Simulation summary

We ran transition-state theory on rev-vdW-DF2//r2SCAN+rVV10 on the reaction O-[C3H9Si]* + Mo(NMe2)4 → O-Mo(NMe2)3* + [C3H9Si]NMe2 (Mo(NMe2)4 = tetrakis(dimethylamido)molybdenum) at a full inhibitor layer of (dimethylamino)trimethylsilane (bound by SiMe3(NMe2) + H* → SiC3H9* + C2H7N; 2.8 per nm²) on non-crystalline SiO2 with 4.1 surface OH groups per square nanometer (supercell area 1.45 nm², p_gas = 10 Pa) (remark: not checked against measurements; its electronic state is in doubt; one patch of a glass that a learned potential made; the slab has a lower form; with estimated vibrations) and found that its log10 of the net rate per site in s⁻¹, ignoring competing reactions (150 °C) is -35.8, its log10 of the net rate per site in s⁻¹, ignoring competing reactions (250 °C) is -29.9 and its log10 of the net rate per site in s⁻¹, ignoring competing reactions (350 °C) is -25.9.

We ran transition-state theory on rev-vdW-DF2//r2SCAN+rVV10 on the reaction [C5H9O2]* + HfCp(NMe2)3 → NMe2* + [C5H9O2]Hf(C5H5)(NMe2)2* (HfCp(NMe2)3 = (cyclopentadienyl)tris(dimethylamido)hafnium) at a full inhibitor layer of pivalic acid (bound by tBuCOOH + OH* → C5H9O2* + H2O; 3.3 per nm²) on non-crystalline HfO2 with 6.7 surface OH groups per square nanometer (supercell area 1.19 nm², p_gas = 10 Pa) (remark: not checked against measurements; from a constrained structure, not a true saddle; one patch of a glass that a learned potential made; the final products' energy is unknown; with estimated vibrations) and found that its log10 of the net rate per site in s⁻¹, ignoring competing reactions (150 °C) is -37.8, its log10 of the net rate per site in s⁻¹, ignoring competing reactions (250 °C) is -32.0 and its log10 of the net rate per site in s⁻¹, ignoring competing reactions (350 °C) is -28.0.

We ran transition-state theory on r2SCAN+rVV10 on the reaction [C2H3O2]* + Mo(NMe2)4 → NMe2* + [C2H3O2]Mo(NMe2)3 (Mo(NMe2)4 = tetrakis(dimethylamido)molybdenum) at a full inhibitor layer of acetic acid (bound by AcOH + NH2* → C2H3O2* + NH3; 4.3 per nm²) on amorphous Si3N4 film surface with NH2 and NH site densities of 4.3 and 4.3 nm⁻², respectively (supercell area 1.16 nm², p_gas = 10 Pa) (remark: not checked against measurements; its edge-sharing tetrahedra may be unusually reactive; one patch of a glass that a learned potential made; the slab has a lower form; with estimated vibrations) and found that its log10 of the net rate per site in s⁻¹, ignoring competing reactions (150 °C) is -23.6, its log10 of the net rate per site in s⁻¹, ignoring competing reactions (250 °C) is -19.6 and its log10 of the net rate per site in s⁻¹, ignoring competing reactions (350 °C) is -16.9.

We ran transition-state theory on rev-vdW-DF2//r2SCAN+rVV10 on the reaction Mo(NtBu)2(NMe2)2 → Mo(NtBu)2(NMe2)* + NMe2* (Mo(NtBu)2(NMe2)2 = bis(tert-butylimido)bis(dimethylamido)molybdenum) at a full inhibitor layer of trimethoxy(propyl)silane (bound by Si(nPr)(OMe)3 → SiC5H13O2* + CH3O*; 1.7 per nm²) on bare TiN(100) (1.78 nm² cell, gas at 10 Pa) (remark: not checked against measurements; a product has no bond to the surface, and might desorb; its electronic state is in doubt; the product can fall back, so it assumes a further step that takes 1 s; with estimated vibrations) and found that its log10 of the net rate per site in s⁻¹, ignoring competing reactions (150 °C) is -28.3, its log10 of the net rate per site in s⁻¹, ignoring competing reactions (250 °C) is -24.5 and its log10 of the net rate per site in s⁻¹, ignoring competing reactions (350 °C) is -23.1.

We ran transition-state theory on rev-vdW-DF2//r2SCAN+rVV10 on the reaction MoCl5 → MoCl4* + Cl* at a full inhibitor layer of butanal (bound by butanal → C4H7O* + ½ H2; 5.9 per nm²) on Mo (110), bare (supercell area 1.54 nm², p_gas = 10 Pa) (remark: not checked against measurements; each molecule is taken to wait as the bound ion; from a constrained structure, not a true saddle; other bonds change too; the adsorbed precursor is ionized, so this holds only at about one per cell; the inhibitors move aside, over an unknown barrier; the product can fall back, so it assumes a further step that takes 1 s; the rate leaves out the wait in a deeper state, so may be far too fast; the top may be a constrained point on the way into the layer; with estimated vibrations) and found that its log10 of the net rate per site in s⁻¹, ignoring competing reactions (250 °C) is -4.6, its log10 of the net rate per site in s⁻¹, ignoring competing reactions (400 °C) is -6.7 and its log10 of the net rate per site in s⁻¹, ignoring competing reactions (550 °C) is -8.1.

We ran transition-state theory on r2SCAN+rVV10 on the reaction Ta(NMe2)5 → C10H29N5Ta* + H* (by C-H scission; Ta(NMe2)5 = pentakis(dimethylamido)tantalum) at a full inhibitor layer of bis(dimethylamino)dimethylsilane (bound by SiMe2(NMe2)2 → SiC6H17N2* + ½ H2; 1.9 per nm²), less one molecule per cell, on Ru (0001), bare (supercell area 1.57 nm², p_gas = 10 Pa) (remark: not checked against measurements; assumes that the H is carried off; with estimated vibrations) and found that its log10 of the net rate per site in s⁻¹, ignoring competing reactions (150 °C) is 3.9, its log10 of the net rate per site in s⁻¹, ignoring competing reactions (250 °C) is 2.3 and its log10 of the net rate per site in s⁻¹, ignoring competing reactions (350 °C) is 0.9.

When the reaction H2 → H* + H* on Ir (111), bare (supercell area 1.02 nm², p_gas = 10 Pa) is calculated with transition-state theory on rev-vdW-DF2//r2SCAN+rVV10 (remark: r2SCAN+rVV10 missed its lab check on barriers; assumes that the H is carried off; no saddle was found), the log10 of the net rate per site in s⁻¹, ignoring competing reactions (150 °C) is 5.3, the log10 of the net rate per site in s⁻¹, ignoring competing reactions (250 °C) is 5.2, the log10 of the net rate per site in s⁻¹, ignoring competing reactions (350 °C) is 5.2 and the log10 of the net rate per site in s⁻¹, ignoring competing reactions (450 °C) is 5.1.

When the reaction Mo(CO)6 → Mo(CO)5* + CO at a full inhibitor layer of bis(dimethylamino)dimethylsilane (bound by SiMe2(NMe2)2 + H* → SiC4H12N* + C2H7N; 1.8 per nm²), less one molecule per cell, on non-crystalline Al2O3 with 7.2 surface OH groups per square nanometer (supercell area 1.11 nm², p_gas = 10 Pa) is calculated with transition-state theory on r2SCAN+rVV10 (remark: not checked against measurements; an unconfirmed saddle; one patch of a glass that a learned potential made; the slab has a lower form; with estimated vibrations), the log10 of the net rate per site in s⁻¹, ignoring competing reactions (150 °C) is -4.7, the log10 of the net rate per site in s⁻¹, ignoring competing reactions (250 °C) is -3.9 and the log10 of the net rate per site in s⁻¹, ignoring competing reactions (350 °C) is -3.3.

We ran transition-state theory on r2SCAN+rVV10 on the reaction [C4H9S]* + MoO2Cl2 → Cl* + [C4H9S]MoO2Cl at a full inhibitor layer of butanethiol (bound by BuSH → C4H9S* + ½ H2; 6.1 per nm²), less one molecule per cell, on bare Cu(111) (1.48 nm² cell, gas at 10 Pa) (remark: not checked against measurements; from a constrained structure, not a true saddle; the top may be a constrained point on the way into the layer; with estimated vibrations) and found that its log10 of the net rate per site in s⁻¹, ignoring competing reactions (250 °C) is 1.0, its log10 of the net rate per site in s⁻¹, ignoring competing reactions (400 °C) is 2.0 and its log10 of the net rate per site in s⁻¹, ignoring competing reactions (550 °C) is 2.5.

We ran transition-state theory on r2SCAN+rVV10 on the reaction HfI4 → HfI3* + I* at a full inhibitor layer of butanethiol (bound by BuSH → C4H9* + S* + ½ H2; 2.7 per nm²) on W (110), bare (supercell area 1.48 nm², p_gas = 10 Pa) (remark: not checked against measurements; from a constrained structure, not a true saddle; the inhibitors move aside, over an unknown barrier; the product can fall back, so it assumes a further step that takes 1 s; the top may be a constrained point on the way into the layer; with estimated vibrations) and found that its log10 of the net rate per site in s⁻¹, ignoring competing reactions (150 °C) is -0.8, its log10 of the net rate per site in s⁻¹, ignoring competing reactions (250 °C) is -1.3 and its log10 of the net rate per site in s⁻¹, ignoring competing reactions (350 °C) is -3.1.